[PW91] ordered InSe0.75S0.25, 2D form (remark: doubtful): electron affinity = 4.5 eV
[MS2] InS, sheet, -0.75% biaxial strain in its plane: electron affinity = 4.2 eV